4H-SiC [P63mc], vacancy of Si, 4H polytype, charge -3, spin 1/2, on the quasi-cubic site of Si, about Cs symmetry, nucleus: C with 3 Si at 1.78 to 1.79 Å, 3.39 Å from the atom with the most spin, mean of 2 alike by r2SCAN on HSE06 geometries (remark: in a test radical the isotropic part was over 25% off the all-electron value) => isotropic ¹³C hyperfine coupling constant 17.0 MHz, anisotropic ¹³C HFC A_aniso (A∥ = A_iso + 2A_aniso) 7.27 MHz